Computed values

BEEF-vdW run on TiPt₅P (P4/mmm), neutral vacancy on the titanium sublattice (V_{Ti}), 28-atom cell, μi = μi(pure element) (remark: doubtful: it includes the strain energy of another functional's geometry) finished: formation energy = 1.99 eV
WC run on YB₂C₂ (I4/mcm), yttrium-site tantalum (Ta_{Y}), substitution level 1/8 finished: density of states within about 0.4 eV of the Fermi level = 0.168 states/eV per atom
PBEsol+DMFT run on L12 CrPt₃ finished: largest lasting moment of a d shell in the paramagnet = 3.347 μB, largest instantaneous moment of a d shell = 3.634 μB
OFR2 run on MnSnNi₆ (Fm3̄m) finished: density of states within about 0.4 eV of the Fermi level = 0.807 states/eV per atom, spin polarisation near the Fermi level = -10.75 %, largest spin moment on one atom = 3.492 μB, energy of mixing from MnNi3 and SnNi3 in the Pm-3m structure = 41.35 meV/atom